Computed values

* Ga4Sb3As (P-43m), Sb 3d core level, reference: antimony, in space group 166: r2SCAN electron binding energy with the valence band edge Ev taken as zero 527.71 eV, ΔBE -0.49 eV, core-level binding energy shift due to initial-state effects -0.87 eV, relaxation contribution to the binding energy shift 0.38 eV